A surface Ta atom (bonded to 10 Ta, and to F of the adsorbate; 0.1 Å above the adsorbate-free surface's top heavy atom; one of 5 alike) beside reacted NF3 (split into N (on Ta) and 3 × F (on Ta)) on clean Ta(110) (coverage 0.81 per nm²) was studied in PBEsol ΔSCF on r2SCAN+rVV10 geometries (remark: its lab check passed, but had no case like this; other products may be lower), where its BE(Ta 4f7/2) relative to the Fermi edge with single-line experimental calibration equals 22.22 eV and its Ta 4f7/2 binding energy shift relative to the substrate peak equals 0.65 eV.

Within rev-vdW-DF2, CO2 adsorbed on Al/Cu-terminated η2-CuAl(001) (axes b < c < a) is found to have a ZPE change on adsorption of 0 eV, a Bader charge on the adsorbate (net) of -1.78 e, a work-function difference between the surface with and without the adsorbate, one adsorbate per 1.23 nm² of 0.37 eV and a highest harmonic vibrational frequency of the adsorbate of 1241 cm-1.

a bilayer of MoSiGeN4 (N-Ge-N-Mo-N-Si-N from the bottom) on MoSi2N4 in AbBcBbA BcCaCcB stacking (sites lettered from the bottom, anions in capitals, strained to a common lattice) was studied in HSE06-D3(BJ) on r2SCAN+rVV10 geometries (remark: not checked against measurements), where its electrostatic potential jump from the vacuum below to the vacuum above equals 724.3 mV.

Within HSE06 ΔSCF on r2SCAN+rVV10 geometries, a C atom (bonded to H and 2 C; one of 3 alike) of intact adsorbed ZrCp(NMe2)3 on hydroxylated m-ZrO2(-111) at a bridging OH coverage of 4.5 nm⁻² (coverage 0.75 per nm²) (remark: not checked against measurements; partly dissociated, with a bond stretched by over 18%; a bond of the surface opens) is found to have a C 1s core-level shift (CLS) vs. C bonded to H, 2 C and Zr in gas-phase ZrCp(NMe2)3 of -1.69 eV.

The etch step (*O)3Si(OH) + HF(g) + NH3(g) → (*O)3SiF + H2O(g) + NH3(g) (HF replacing OH, with NH3 as the proton's relay) on amorphous SiO2 bearing 2.1 trimethylsiloxy groups and 2.1 OH groups per nm² (at the Si that starts bonded to O at 1.60, O at 1.61, O at 1.62 and O at 1.65 Å, whose 1.62 Å bond breaks, 1.45 nm² cell) was studied in transition-state theory on HSE06-D3(BJ)//r2SCAN+rVV10 (remark: r2SCAN+rVV10 missed its lab check on barriers; a proton is already shared or passed in the adsorbed state; one patch of a glass that a learned potential made; one site of one small amorphous model; the products lie above the transition state), where its log10 k (k in s⁻¹, reaction from the adsorbed state, 25 °C) equals -5.6, its log10 k (k in s⁻¹, reaction from the adsorbed state, 250 °C) equals 2.2 and its log10 k (k in s⁻¹, reaction from the adsorbed state, 600 °C) equals 6.4.

Ga on Ge's site next to a vacancy of Ge in diamond-cubic Ge (Fd-3m) (at the measured lattice, charge 0, spin 1/2, about Cs symmetry, nucleus: Ge with 4 Ge at 2.45 to 2.48 Å, 5.91 Å from the atom with the most spin, mean of 2 alike) was studied in DD-PBE0 on HSE06 geometries (remark: sensitive to the k-mesh), where its net unpaired spin inside the atomic Voronoi polyhedron equals 0.025 electrons.

Within rev-vdW-DF2, the reaction Al(N(CH3)2)Cl2* → Al(N(CH3)2)Cl* + Cl* on Al-terminated NiAl(100) is found to have a breaking Al-Cl bond distance at the TS of 3.31 Å, a ν_imag of the transition state (magnitude, slab frozen) of 68 cm-1, a q_Bader(ads) at the TS of -1.57 e and a zero-point energy correction to the forward activation energy of -0.02 eV.

An O atom (bonded to 3 In and 2 Zn; 2.69 Å from the defect) at an O vacancy holding one H (charge +1; as H on metal; the missing O was bonded to 2 In and 2 Zn; nearest metals Zn at 1.9 Å, In at 2.0 Å, Zn at 2.3 Å, In at 2.4 Å and Zn at 3.3 Å) in amorphous InZnO_x (In/Zn = 1/2) was studied in r²SCAN (remark: not checked against measurements; a learned potential made the glass; without the cell's charged background, about 0.2 eV higher per unit of positive charge; with the core hole its sign may differ), where its initial-state oxygen 1s core-electron binding energy minus its mean value in the film without defects equals -0.07 eV and its initial-state oxygen 1s core-electron binding energy minus that of the same atom without the defect equals -0.10 eV.